- W$_2$Nb$_2$S$_4$Te$_3$Se in Pm: hybrid DFT (HSE06) (remark: doubtful: it includes the strain energy of another functional's geometry) formation energy -0.68 eV per atom
- ordered ZrS$_{1.5}$Te$_{0.5}$ in P3m1: rVV10 density of states within about 0.2 eV of the Fermi level 0.268 states/eV per atom, shear modulus (Hill average) 20.72 GPa, Young's modulus (Hill average) 51.97 GPa, elastic constant C11 104.5 GPa, elastic constant C12 24.22 GPa, elastic constant C13 12.49 GPa
- Mg$_2$CdZnO$_4$ in P3m1: DFT (PBEsol) hole mass (harmonic mean over directions) 1.051 m_e, shear modulus (Hill average) 34.41 GPa, Young's modulus (Hill average) 94.10 GPa, elastic constant C11 163.9 GPa, elastic constant C12 93.54 GPa
- YRh$_2$Al$_2$ in Fmmm: DFT (PBEsol) density of states within about 0.4 eV of the Fermi level 0.491 states/eV per atom, highest zone-centre vibration of the computed cell 394.2 cm⁻¹